Relaxed structures from a DFT study of these cases:
- interstitial N in ZrAl (Cmcm)
- interstitial N next to a vacancy of Zr in ZrAl (Cmcm)
- off-center N on Al's site in ZrAl (Cmcm)
- interstitial N next to a vacancy of Al in ZrAl (Cmcm)

They can include metastable forms and reference structures, such as a clean host or a free molecule. Learned potentials proposed many of the starting structures, and made any amorphous part.

A periodic cell (Al96NZr96), relaxed in r2SCAN:
193
Lattice="0 0 -17.0987 10.111 -10.9044 -8.5494 -10.111 -10.9044 8.5494" pbc="T T T"
Zr 6.717 -12.645 -22.442
Al 8.446 -10.142 -22.442
Zr 5.048 -14.612 -20.306
Al 5.051 -11.674 -20.303
Al 8.432 -11.688 -20.315
Zr 6.747 -9.175 -20.31
Zr 1.685 -18.088 -18.167
Al 3.372 -15.582 -18.166
Zr 3.372 -12.644 -18.169
Zr 6.741 -12.637 -18.171
Al 1.685 -10.13 -18.166
Al 5.055 -10.126 -18.167
Al 8.427 -10.134 -18.169
Zr 1.685 -7.187 -18.19
Zr 5.055 -7.184 -18.156
Al 3.401 -4.685 -18.181
Zr 1.685 -3.704 -16.077
Zr -0.001 -20.062 -16.036
Al 0 -17.129 -16.029
Al 3.37 -17.129 -16.029
Zr 1.685 -14.622 -16.03
Zr 5.056 -14.618 -16.032
Al 1.685 -11.685 -16.034
Al 5.056 -11.677 -16.03
Al 8.423 -11.678 -16.03
Zr 0.003 -9.167 -16.025
Zr 3.367 -9.167 -16.025
Zr 6.74 -9.164 -16.03
Al 0.031 -6.226 -16.034
Al 3.339 -6.226 -16.034
Zr -1.683 -18.097 -13.893
Zr 1.685 -18.096 -13.893
Al -3.361 -15.588 -13.893
Al -0.003 -15.582 -13.893
Al 3.373 -15.582 -13.893
Zr -3.37 -12.646 -13.893
Zr 0 -12.641 -13.893
Zr 3.37 -12.641 -13.893
Zr 6.74 -12.646 -13.893
Al 1.685 -10.155 -13.893
Al -1.689 -10.125 -13.893
Al 5.059 -10.125 -13.893
Al 8.421 -10.132 -13.893
Zr 1.685 -7.259 -13.893
Zr -1.671 -7.176 -13.893
Zr 5.041 -7.176 -13.893
Al -3.395 -4.685 -13.893
Al 0.001 -4.65 -13.893
Al 3.369 -4.65 -13.893
N 1.685 -3.437 -13.893
Zr 0.071 -1.795 -13.893
Al -3.369 -17.135 -11.752
Al 0 -17.129 -11.756
Al 3.37 -17.129 -11.756
Zr -5.046 -14.617 -11.763
Zr -1.686 -14.618 -11.753
Zr 1.685 -14.622 -11.755
Zr 5.056 -14.618 -11.753
Al -5.052 -11.678 -11.756
Al -1.686 -11.677 -11.755
Al 1.685 -11.685 -11.751
Al 5.056 -11.677 -11.755
Al 8.423 -11.678 -11.756
Zr -3.369 -9.164 -11.755
Zr 0.003 -9.167 -11.761
Zr 3.367 -9.167 -11.761
Zr 6.74 -9.164 -11.755
Al -3.384 -6.226 -11.76
Al 0.031 -6.226 -11.751
Al 3.339 -6.226 -11.751
Zr -1.688 -3.726 -11.758
Zr -0.001 -20.062 -11.75
Zr 1.685 -3.704 -11.708
Zr -1.681 -18.099 -9.62
Zr 1.685 -18.088 -9.618
Al -3.367 -15.581 -9.615
Al -0.001 -15.582 -9.619
Al 3.372 -15.582 -9.619
Zr -6.734 -12.645 -9.618
Zr -3.371 -12.637 -9.615
Zr -0.002 -12.644 -9.617
Zr 3.372 -12.644 -9.617
Zr 6.741 -12.637 -9.615
Al -8.426 -10.118 -9.633
Al -5.057 -10.134 -9.617
Al -1.685 -10.126 -9.618
Al 1.685 -10.13 -9.619
Al 5.055 -10.126 -9.618
Al 8.427 -10.134 -9.617
Zr -5.06 -7.194 -9.616
Zr -1.685 -7.184 -9.63
Zr 1.685 -7.187 -9.595
Zr 5.055 -7.184 -9.63
Al -3.373 -4.677 -9.621
Al -0.031 -4.685 -9.604
Al 3.401 -4.685 -9.604
Zr -0.007 -1.741 -9.618
Zr -0.002 -20.071 -7.475
Al -3.356 -17.131 -7.476
Al 0.001 -17.13 -7.482
Al 3.37 -17.13 -7.482
Zr -5.052 -14.63 -7.479
Zr -1.677 -14.612 -7.479
Zr 1.685 -14.62 -7.485
Zr 5.048 -14.612 -7.479
Al -5.062 -11.688 -7.471
Al -1.681 -11.674 -7.482
Al 1.685 -11.679 -7.481
Al 5.051 -11.674 -7.482
Al 8.432 -11.688 -7.471
Al -8.426 -11.633 -7.515
Zr -6.74 -9.158 -7.486
Zr -3.377 -9.175 -7.476
Zr 0.003 -9.166 -7.481
Zr 3.367 -9.166 -7.481
Zr 6.747 -9.175 -7.476
Al -3.371 -6.23 -7.484
Al -0.014 -6.228 -7.474
Al 3.384 -6.228 -7.474
Zr -1.695 -3.712 -7.473
Zr 1.685 -3.721 -7.487
Zr -1.676 -18.098 -5.343
Zr 1.685 -18.097 -5.343
Al -3.346 -15.589 -5.343
Al 0.012 -15.582 -5.343
Al 3.359 -15.582 -5.343
Zr -6.811 -12.699 -5.343
Zr -3.346 -12.645 -5.343
Zr -0.006 -12.639 -5.343
Zr 3.377 -12.639 -5.343
Al -8.426 -10.145 -5.343
Al -5.076 -10.142 -5.343
Al -1.677 -10.128 -5.343
Al 1.685 -10.13 -5.343
Al 5.047 -10.128 -5.343
Zr -5.058 -7.192 -5.343
Zr -1.694 -7.194 -5.343
Zr 1.685 -7.187 -5.343
Zr 5.064 -7.194 -5.343
Al -3.38 -4.684 -5.343
Al 0 -4.676 -5.343
Al 3.37 -4.676 -5.343
Zr -0.002 -1.737 -5.343
Zr -0.002 -20.071 -3.212
Al -3.356 -17.131 -3.211
Al 0.001 -17.13 -3.205
Al 3.37 -17.13 -3.205
Zr -5.052 -14.63 -3.208
Zr -1.677 -14.612 -3.207
Zr 1.685 -14.62 -3.202
Al -5.062 -11.688 -3.216
Al -1.681 -11.674 -3.204
Al 1.685 -11.679 -3.206
Al -8.426 -11.633 -3.172
Zr -6.74 -9.158 -3.201
Zr -3.377 -9.175 -3.211
Zr 0.003 -9.166 -3.206
Zr 3.367 -9.166 -3.206
Al -3.371 -6.23 -3.203
Al -0.014 -6.228 -3.213
Al 3.384 -6.228 -3.213
Zr -1.695 -3.712 -3.214
Zr 1.685 -3.721 -3.2
Zr -1.681 -18.099 -1.067
Al -3.367 -15.581 -1.072
Al -0.001 -15.582 -1.068
Zr -6.734 -12.645 -1.069
Zr -3.371 -12.637 -1.072
Zr -0.002 -12.644 -1.07
Al -8.426 -10.118 -1.054
Al -5.057 -10.134 -1.07
Al -1.685 -10.126 -1.069
Zr -5.06 -7.194 -1.071
Zr -1.685 -7.184 -1.057
Al -3.373 -4.677 -1.066
Al -0.031 -4.685 -1.083
Zr -0.007 -1.741 -1.068
Al -3.369 -17.135 1.066
Zr -5.046 -14.617 1.076
Zr -1.686 -14.618 1.067
Al -8.426 -11.683 1.069
Al -5.052 -11.678 1.069
Al -1.686 -11.677 1.069
Zr -6.739 -9.167 1.074
Zr -3.369 -9.164 1.068
Al -3.384 -6.226 1.073
Zr -1.688 -3.726 1.071
Zr -6.738 -12.641 3.206
Al -8.426 -10.134 3.206
Al -5.05 -10.132 3.206
Zr -5.065 -7.194 3.206
Al -8.426 -11.683 5.343
Zr -6.739 -9.167 5.338

A periodic cell (Al96NZr95), relaxed in r2SCAN:
192
Lattice="0 0 -17.0987 10.111 -10.9044 -8.5494 -10.111 -10.9044 8.5494" pbc="T T T"
Zr 6.709 -12.651 -22.442
Al 8.402 -10.143 -22.442
Zr 5.047 -14.618 -20.295
Al 5.041 -11.677 -20.301
Al 8.405 -11.69 -20.327
Zr 6.729 -9.168 -20.299
Zr 1.693 -18.108 -18.167
Al 3.352 -15.576 -18.174
Zr 3.37 -12.645 -18.159
Zr 6.739 -12.639 -18.172
Al 1.697 -10.119 -18.164
Al 5.04 -10.13 -18.162
Al 8.461 -10.132 -18.192
Zr 1.69 -7.165 -18.152
Zr 5.052 -7.191 -18.182
Al 3.38 -4.677 -18.189
Al 8.454 -11.684 -16.053
Zr -0.014 -9.163 -16.051
Zr 1.633 -3.743 -16.113
Zr 0.052 -20.129 -15.983
Al 0.004 -17.153 -16.03
Al 3.371 -17.097 -16.032
Zr 1.682 -14.613 -16.022
Zr 5.058 -14.618 -16.049
Al 1.671 -11.671 -16.032
Al 5.062 -11.683 -16.029
Zr 3.374 -9.159 -16.004
Zr 6.752 -9.175 -16.047
Al -0.012 -6.229 -16.025
Al 3.393 -6.195 -16.022
Zr -1.681 -18.111 -13.893
Zr 1.705 -18.085 -13.893
Al -3.346 -15.591 -13.893
Al -0.005 -15.594 -13.893
Al 3.385 -15.561 -13.893
Zr -3.348 -12.653 -13.893
Zr -0.007 -12.65 -13.893
Zr 3.362 -12.624 -13.893
Zr 6.761 -12.644 -13.893
Al -1.664 -10.137 -13.893
Al 1.65 -10.116 -13.893
Al 5.085 -10.149 -13.893
Al 8.422 -10.134 -13.893
Zr 5.053 -7.251 -13.893
Zr -1.697 -7.19 -13.893
Zr 1.717 -7.166 -13.893
Al -3.392 -4.681 -13.893
Al 0.03 -4.674 -13.893
Al 3.313 -4.496 -13.893
Zr 0.055 -1.726 -13.893
Zr 0.052 -20.129 -11.803
Al 0.004 -17.153 -11.755
Al -3.359 -17.136 -11.761
Al 3.371 -17.097 -11.753
Zr -5.047 -14.624 -11.776
Zr 1.682 -14.613 -11.764
Al -5.011 -11.678 -11.773
Al 1.671 -11.671 -11.754
Al 5.062 -11.683 -11.756
Zr -3.355 -9.158 -11.772
Zr 3.374 -9.159 -11.781
Al -3.368 -6.222 -11.753
Al -0.012 -6.229 -11.761
Al 3.393 -6.195 -11.764
Zr -1.671 -3.708 -11.781
Zr -1.677 -14.62 -11.749
Zr 5.058 -14.618 -11.736
Al -1.693 -11.682 -11.742
Al 8.454 -11.684 -11.732
Zr -0.014 -9.163 -11.734
Zr 6.752 -9.175 -11.738
Zr 1.633 -3.743 -11.673
Zr -6.747 -12.642 -9.721
Zr 0.038 -1.734 -9.683
Zr -1.688 -18.093 -9.614
Zr 1.693 -18.108 -9.618
Al -3.36 -15.586 -9.631
Al 0.017 -15.585 -9.62
Al 3.352 -15.576 -9.612
Zr -3.387 -12.641 -9.586
Zr -0.008 -12.632 -9.603
Zr 3.37 -12.645 -9.627
Zr 6.739 -12.639 -9.613
Al -8.436 -10.154 -9.615
Al -5.033 -10.135 -9.639
Al -1.718 -10.141 -9.595
Al 1.697 -10.119 -9.621
Al 5.04 -10.13 -9.624
Al 8.461 -10.132 -9.593
Zr -5.061 -7.182 -9.625
Zr -1.694 -7.212 -9.611
Zr 1.69 -7.165 -9.633
Zr 5.052 -7.191 -9.603
Al -3.347 -4.679 -9.62
Al -0.059 -4.689 -9.601
Al 3.38 -4.677 -9.597
Zr -6.734 -9.082 -7.57
Zr -0.011 -20.057 -7.473
Al -3.39 -17.139 -7.486
Al 0.013 -17.129 -7.482
Al 3.366 -17.135 -7.477
Zr -5.046 -14.605 -7.489
Zr -1.681 -14.632 -7.493
Zr 1.692 -14.607 -7.47
Zr 5.047 -14.618 -7.491
Al -5.222 -11.666 -7.486
Al 1.703 -11.67 -7.487
Al 5.041 -11.677 -7.485
Al 8.405 -11.69 -7.459
Zr -0.004 -9.183 -7.478
Zr 3.374 -9.158 -7.481
Zr 6.729 -9.168 -7.487
Al -3.381 -6.242 -7.48
Al -0.006 -6.24 -7.478
Al 3.36 -6.227 -7.474
Zr -1.697 -3.717 -7.457
Zr 1.669 -3.717 -7.488
Al -8.177 -11.729 -7.414
Al -1.704 -11.708 -7.445
Zr -3.416 -9.201 -7.447
Zr -1.692 -18.088 -5.343
Zr 1.683 -18.096 -5.343
Al -3.314 -15.585 -5.343
Al 0.019 -15.589 -5.343
Al 3.379 -15.587 -5.343
N -5.037 -14.463 -5.343
Zr -3.523 -12.71 -5.343
Zr 0.046 -12.645 -5.343
Zr 3.362 -12.644 -5.343
Al -1.69 -10.152 -5.343
Al -8.282 -10.123 -5.343
Al -5.193 -10.143 -5.343
Al 1.699 -10.128 -5.343
Al 5.048 -10.129 -5.343
Zr -5.079 -7.195 -5.343
Zr -1.692 -7.196 -5.343
Zr 1.676 -7.201 -5.343
Zr 5.057 -7.186 -5.343
Al -3.399 -4.687 -5.343
Al 0.004 -4.693 -5.343
Al 3.349 -4.671 -5.343
Zr -0.022 -1.757 -5.343
Al -8.177 -11.729 -3.273
Zr -0.011 -20.057 -3.214
Al -3.39 -17.139 -3.201
Al 0.013 -17.129 -3.204
Al 3.366 -17.135 -3.209
Zr -5.046 -14.605 -3.198
Zr -1.681 -14.632 -3.194
Zr 1.692 -14.607 -3.216
Al -5.222 -11.666 -3.2
Al -1.704 -11.708 -3.242
Al 1.703 -11.67 -3.2
Zr -3.416 -9.201 -3.239
Zr -0.004 -9.183 -3.209
Zr 3.374 -9.158 -3.205
Al -3.381 -6.242 -3.207
Al -0.006 -6.24 -3.208
Al 3.36 -6.227 -3.213
Zr -1.697 -3.717 -3.229
Zr 1.669 -3.717 -3.199
Zr -6.734 -9.082 -3.116
Zr -1.688 -18.093 -1.073
Al -3.36 -15.586 -1.056
Al 0.017 -15.585 -1.066
Zr -3.387 -12.641 -1.101
Zr -0.008 -12.632 -1.084
Al -8.436 -10.154 -1.071
Al -1.718 -10.141 -1.091
Zr -5.061 -7.182 -1.062
Zr -1.694 -7.212 -1.076
Al -3.347 -4.679 -1.066
Al -0.059 -4.689 -1.086
Zr -6.747 -12.642 -0.966
Al -5.033 -10.135 -1.048
Zr 0.038 -1.734 -1.003
Al -3.359 -17.136 1.074
Zr -5.047 -14.624 1.089
Zr -1.677 -14.62 1.063
Al -8.48 -11.676 1.082
Al -5.011 -11.678 1.087
Al -1.693 -11.682 1.055
Zr -6.745 -9.185 1.066
Zr -3.355 -9.158 1.085
Al -3.368 -6.222 1.067
Zr -1.671 -3.708 1.094
Zr -6.745 -12.625 3.206
Al -8.44 -10.128 3.206
Al -5.05 -10.126 3.206
Zr -5.05 -7.188 3.206
Al -8.48 -11.676 5.33
Zr -6.745 -9.185 5.346

A periodic cell (Al96NZr95), relaxed in r2SCAN:
192
Lattice="0 0 -17.0987 10.111 -10.9044 -8.5494 -10.111 -10.9044 8.5494" pbc="T T T"
Zr 6.715 -12.66 -22.435
Al 8.38 -10.13 -22.441
Zr 5.062 -14.619 -20.305
Al 5.035 -11.676 -20.3
Al 8.38 -11.67 -20.315
Zr 6.722 -9.159 -20.294
Zr 1.694 -18.1 -18.167
Al 3.37 -15.575 -18.174
Zr 3.37 -12.64 -18.153
Zr 6.732 -12.646 -18.171
Al 1.699 -10.129 -18.161
Al 5.042 -10.129 -18.161
Al 8.44 -10.129 -18.189
Zr 1.681 -7.182 -18.169
Zr 5.06 -7.182 -18.169
Al 3.37 -4.682 -18.178
Zr 1.684 -3.731 -16.063
Zr 0.045 -20.128 -15.978
Al 0.001 -17.153 -16.03
Al 3.37 -17.096 -16.03
Zr 1.682 -14.614 -16.035
Zr 5.059 -14.614 -16.035
Al 1.67 -11.679 -16.025
Al 5.071 -11.679 -16.025
Al 8.44 -11.681 -16.048
Zr -0.01 -9.163 -16.044
Zr 3.37 -9.18 -16.009
Zr 6.751 -9.163 -16.044
Al 0.005 -6.222 -16.026
Al 3.37 -6.239 -16.044
Zr -1.686 -18.102 -13.893
Zr 1.705 -18.089 -13.888
Al -3.363 -15.59 -13.893
Al 0 -15.59 -13.896
Al 3.37 -15.557 -13.894
Zr -3.346 -12.657 -13.89
Zr -0.021 -12.645 -13.887
Zr 3.37 -12.626 -13.897
Zr 6.762 -12.645 -13.887
Al -1.681 -10.13 -13.892
Al 1.654 -10.135 -13.891
Al 5.087 -10.135 -13.891
Al 8.421 -10.13 -13.892
Zr -1.675 -7.176 -13.882
Zr 1.689 -7.212 -13.899
Zr 5.052 -7.212 -13.899
Al -3.385 -4.69 -13.895
Al 0.041 -4.654 -13.885
Al 3.37 -4.722 -13.926
Zr -0.016 -1.704 -13.894
Zr 0.048 -20.127 -11.802
Al -0.002 -17.152 -11.757
Al -3.364 -17.13 -11.757
Al 3.37 -17.081 -11.751
Zr -5.048 -14.623 -11.759
Zr -1.682 -14.618 -11.758
Zr 1.677 -14.619 -11.75
Zr 5.063 -14.619 -11.75
Al -5.008 -11.679 -11.763
Al 1.681 -11.681 -11.759
Al 5.06 -11.681 -11.759
Zr -3.358 -9.151 -11.757
Zr 3.37 -9.169 -11.777
Al -3.381 -6.227 -11.754
Al 0.031 -6.213 -11.757
Al 3.37 -6.212 -11.758
Zr -1.706 -3.706 -11.77
Zr 1.786 -3.639 -11.761
Al -1.713 -11.68 -11.732
Al 8.454 -11.68 -11.732
Zr -0.012 -9.172 -11.735
Zr 6.753 -9.172 -11.735
Zr -6.741 -12.645 -9.703
Zr 0.016 -1.722 -9.665
Zr -1.688 -18.103 -9.622
Zr 1.688 -18.099 -9.619
Al -3.351 -15.581 -9.622
Al -0.013 -15.588 -9.615
Al 3.37 -15.573 -9.61
Zr 0.003 -12.643 -9.623
Zr 3.37 -12.642 -9.62
Zr 6.738 -12.643 -9.623
Al -8.442 -10.15 -9.613
Al -5.039 -10.15 -9.613
Al -1.717 -10.128 -9.594
Al 1.703 -10.135 -9.624
Al 5.037 -10.135 -9.624
Al 8.457 -10.128 -9.594
Zr -5.064 -7.195 -9.618
Zr -1.674 -7.186 -9.625
Zr 1.683 -7.205 -9.609
Zr 5.058 -7.205 -9.609
Al -3.369 -4.685 -9.617
Al 0.004 -4.662 -9.633
Al 3.37 -4.739 -9.575
Zr -3.402 -12.636 -9.547
Zr -6.741 -9.083 -7.569
Zr -0.007 -20.069 -7.487
Al -3.375 -17.127 -7.476
Al -0.006 -17.135 -7.48
Al 3.37 -17.136 -7.481
Zr -5.054 -14.635 -7.514
Zr -1.698 -14.618 -7.465
Zr 1.686 -14.618 -7.481
Zr 5.055 -14.618 -7.481
Al -1.641 -11.681 -7.466
Al 1.685 -11.68 -7.485
Al 5.056 -11.68 -7.485
Al 8.382 -11.681 -7.466
Zr 0.018 -9.155 -7.496
Zr 3.37 -9.174 -7.476
Zr 6.722 -9.155 -7.496
Al -3.371 -6.249 -7.481
Al -0.002 -6.221 -7.484
Al 3.37 -6.242 -7.463
Zr -1.681 -3.72 -7.486
Zr 1.672 -3.714 -7.478
Al -8.212 -11.718 -7.417
Al -5.27 -11.718 -7.417
Zr -3.415 -9.223 -7.429
Zr -1.696 -18.081 -5.332
Zr 1.687 -18.096 -5.345
Al -3.411 -15.559 -5.336
Al 0.014 -15.594 -5.346
Al 3.37 -15.582 -5.343
Zr 0.026 -12.66 -5.336
Zr -3.354 -12.608 -5.345
Zr 3.37 -12.641 -5.349
Al -8.27 -10.13 -5.35
Al -5.212 -10.13 -5.35
Al -1.64 -10.13 -5.343
Al 1.681 -10.132 -5.344
Al 5.059 -10.132 -5.344
Zr -5.075 -7.184 -5.338
Zr -1.684 -7.198 -5.344
Zr 1.682 -7.192 -5.339
Zr 5.059 -7.192 -5.339
Al -3.37 -4.685 -5.346
Al -0.007 -4.686 -5.343
Al 3.37 -4.67 -5.344
Zr -0.024 -1.753 -5.341
Al -8.233 -11.731 -3.286
Al -5.248 -11.731 -3.286
Zr -3.418 -9.223 -3.252
Zr -0.012 -20.055 -3.207
Al -3.401 -17.117 -3.208
Al 0.011 -17.131 -3.205
Al 3.37 -17.135 -3.208
Zr -1.664 -14.61 -3.22
Zr 1.679 -14.619 -3.206
Zr -5.156 -14.543 -3.212
Al -1.64 -11.67 -3.216
Al 1.706 -11.676 -3.201
Zr 0.019 -9.159 -3.195
Zr 3.37 -9.164 -3.211
Al -3.369 -6.247 -3.208
Al -0.006 -6.225 -3.207
Al 3.37 -6.226 -3.209
Zr -1.689 -3.714 -3.209
Zr 1.678 -3.718 -3.21
N -6.741 -13.032 -3.095
Zr -6.741 -9.042 -3.146
Zr -1.696 -18.09 -1.075
Al -3.375 -15.567 -1.084
Al -0.001 -15.59 -1.067
Zr -3.386 -12.626 -1.116
Zr 0.009 -12.646 -1.073
Al -8.412 -10.15 -1.072
Al -5.069 -10.15 -1.072
Al -1.699 -10.129 -1.09
Zr -5.058 -7.195 -1.069
Zr -1.683 -7.198 -1.072
Al -3.358 -4.684 -1.066
Al -0.019 -4.677 -1.072
Zr 0.032 -1.731 -0.997
Zr -6.741 -12.637 -0.945
Al -3.369 -17.125 1.065
Zr -5.042 -14.618 1.072
Zr -1.689 -14.624 1.063
Al -8.493 -11.669 1.092
Al -4.988 -11.669 1.092
Al -1.699 -11.681 1.05
Zr -6.741 -9.184 1.08
Zr -3.364 -9.165 1.063
Al -3.364 -6.23 1.069
Zr -1.672 -3.714 1.084
Zr -6.741 -12.624 3.204
Al -8.444 -10.126 3.213
Al -5.037 -10.126 3.213
Zr -5.058 -7.192 3.204
Al -8.474 -11.679 5.336
Zr -6.741 -9.187 5.352

A periodic cell (Al95NZr96), relaxed in r2SCAN:
192
Lattice="0 0 -17.0987 10.111 -10.9044 -8.5494 -10.111 -10.9044 8.5494" pbc="T T T"
Zr 6.744 -12.65 -22.442
Al 8.414 -10.119 -22.442
Zr 5.046 -14.624 -20.309
Al 5.06 -11.681 -20.305
Al 8.398 -11.661 -20.29
Zr 6.73 -9.147 -20.305
Al 3.37 -15.585 -18.151
Zr 6.743 -12.655 -18.157
Zr 3.37 -12.643 -18.17
Al 1.666 -10.144 -18.162
Al 5.075 -10.144 -18.162
Zr 1.698 -7.22 -18.168
Zr 5.043 -7.22 -18.168
Zr 1.69 -18.105 -18.144
Al 8.388 -10.118 -18.149
Al 3.37 -4.657 -18.051
Zr -0.046 -20.048 -16.063
Al -0.031 -17.119 -16.03
Al 3.37 -17.14 -16.015
Zr 1.682 -14.626 -16.004
Zr 5.059 -14.626 -16.004
Al 1.686 -11.691 -16.029
Al 5.054 -11.691 -16.029
Al 8.421 -11.682 -16.021
Zr 0.011 -9.169 -15.997
Zr 3.37 -9.195 -16.04
Zr 6.73 -9.169 -15.997
Al 3.37 -6.296 -16.001
Al 0.005 -6.223 -16.013
Zr 1.85 -3.799 -15.59
Zr -1.721 -18.085 -13.893
Zr 1.656 -18.066 -13.893
Al -3.379 -15.564 -13.893
Al -0.072 -15.562 -13.893
Al 3.37 -15.589 -13.893
Zr 3.37 -12.657 -13.893
Zr -3.398 -12.635 -13.893
Zr 0.002 -12.637 -13.893
Zr 6.739 -12.637 -13.893
Al -1.714 -10.141 -13.893
Al 1.71 -10.146 -13.893
Al 5.03 -10.146 -13.893
Al 8.454 -10.141 -13.893
Zr -1.721 -7.222 -13.893
Zr 1.665 -7.201 -13.893
Zr 5.076 -7.201 -13.893
Al -3.368 -4.683 -13.893
Al -0.196 -4.72 -13.893
Zr -0.087 -1.735 -13.893
Zr 1.85 -3.799 -12.196
Al -0.031 -17.119 -11.756
Al 3.37 -17.14 -11.771
Zr -5.091 -14.613 -11.752
Zr 1.682 -14.626 -11.781
Zr 5.059 -14.626 -11.781
Al -1.68 -11.682 -11.764
Al 1.686 -11.691 -11.756
Al 5.054 -11.691 -11.756
Al 8.421 -11.682 -11.764
Zr 0.011 -9.169 -11.789
Zr 6.73 -9.169 -11.789
Al 3.37 -6.296 -11.784
Al 0.005 -6.223 -11.772
Zr -0.046 -20.048 -11.723
Al -3.401 -17.105 -11.732
Zr -1.73 -14.623 -11.689
Al -5.093 -11.687 -11.733
Zr -3.388 -9.184 -11.739
Zr 3.37 -9.195 -11.746
Al -3.392 -6.236 -11.748
Zr -1.728 -3.698 -11.711
Al 3.37 -4.657 -9.734
Al 0.139 -4.638 -9.699
Zr -1.703 -18.07 -9.608
Zr 1.69 -18.105 -9.641
Al 0.042 -15.589 -9.623
Al 3.37 -15.585 -9.634
Zr -0.002 -12.655 -9.628
Zr 6.743 -12.655 -9.628
Zr -3.354 -12.62 -9.63
Zr 3.37 -12.643 -9.615
Al -8.406 -10.14 -9.593
Al -5.076 -10.14 -9.593
Al -1.647 -10.118 -9.636
Al 1.666 -10.144 -9.623
Al 5.075 -10.144 -9.623
Al 8.388 -10.118 -9.636
Zr -5.06 -7.2 -9.595
Zr -1.667 -7.166 -9.628
Zr 1.698 -7.22 -9.618
Zr 5.043 -7.22 -9.618
Al -3.412 -4.685 -9.613
Zr -0.016 -1.715 -9.606
Al -3.509 -15.543 -9.537
Zr -6.741 -12.662 -9.528
Zr 0.018 -20.088 -7.497
Al -3.376 -17.128 -7.464
Al 0.022 -17.14 -7.488
Al 3.37 -17.134 -7.493
Zr -1.642 -14.603 -7.525
Zr 1.694 -14.624 -7.477
Zr 5.046 -14.624 -7.477
Al -8.511 -11.686 -7.459
Al -4.97 -11.686 -7.459
Al -1.657 -11.661 -7.495
Al 1.68 -11.681 -7.48
Al 5.06 -11.681 -7.48
Al 8.398 -11.661 -7.495
Zr 3.37 -9.166 -7.505
Zr -3.324 -9.143 -7.513
Zr 0.011 -9.147 -7.48
Zr 6.73 -9.147 -7.48
Al -3.339 -6.215 -7.48
Al 0.031 -6.201 -7.504
Al 3.37 -6.215 -7.502
Zr -1.64 -3.718 -7.547
Zr 1.721 -3.708 -7.484
Zr -6.741 -9.186 -7.423
Zr -5.22 -14.703 -7.04
Zr -1.65 -18.127 -5.343
Zr 1.694 -18.1 -5.343
Al -3.175 -15.624 -5.343
Al -0.002 -15.588 -5.343
Al 3.37 -15.593 -5.343
N -6.741 -14.454 -5.343
Zr 3.37 -12.651 -5.343
Zr -3.284 -12.639 -5.343
Zr -0.003 -12.65 -5.343
Zr -6.741 -12.364 -5.343
Al -8.564 -10.062 -5.343
Al -4.917 -10.062 -5.343
Al -1.674 -10.119 -5.343
Al 1.698 -10.127 -5.343
Al 5.043 -10.127 -5.343
Zr -5.027 -7.162 -5.343
Zr -1.649 -7.181 -5.343
Zr 1.685 -7.181 -5.343
Zr 5.056 -7.181 -5.343
Al -3.298 -4.657 -5.343
Al 0.009 -4.66 -5.343
Al 3.37 -4.691 -5.343
Zr 0.028 -1.73 -5.343
Zr -5.22 -14.703 -3.646
Zr -6.741 -9.186 -3.264
Zr 0.018 -20.088 -3.189
Al -3.376 -17.128 -3.223
Al 0.022 -17.14 -3.199
Al 3.37 -17.134 -3.194
Zr -1.642 -14.603 -3.162
Zr 1.694 -14.624 -3.21
Al -8.511 -11.686 -3.228
Al -4.97 -11.686 -3.228
Al -1.657 -11.661 -3.192
Al 1.68 -11.681 -3.206
Zr 3.37 -9.166 -3.182
Zr -3.324 -9.143 -3.173
Zr 0.011 -9.147 -3.206
Al -3.339 -6.215 -3.206
Al 0.031 -6.201 -3.183
Al 3.37 -6.215 -3.185
Zr 1.721 -3.708 -3.202
Zr -1.64 -3.718 -3.14
Zr -6.741 -12.662 -1.159
Zr -1.703 -18.07 -1.078
Al 0.042 -15.589 -1.063
Al -3.509 -15.543 -1.15
Zr -0.002 -12.655 -1.059
Zr -3.354 -12.62 -1.057
Al -8.406 -10.14 -1.093
Al -5.076 -10.14 -1.093
Al -1.647 -10.118 -1.051
Zr -5.06 -7.2 -1.092
Zr -1.667 -7.166 -1.059
Al -3.412 -4.685 -1.074
Zr -0.016 -1.715 -1.08
Al 0.139 -4.638 -0.987
Al -3.401 -17.105 1.045
Zr -1.73 -14.623 1.003
Al -8.389 -11.687 1.046
Al -5.093 -11.687 1.046
Zr -1.728 -3.698 1.024
Zr -5.091 -14.613 1.065
Al -1.68 -11.682 1.077
Zr -6.741 -9.162 1.053
Zr -3.388 -9.184 1.052
Al -3.392 -6.236 1.061
Zr -6.741 -12.657 3.206
Al -8.406 -10.136 3.206
Al -5.075 -10.136 3.206
Zr -5.064 -7.195 3.206
Al -8.389 -11.687 5.366
Zr -6.741 -9.162 5.359
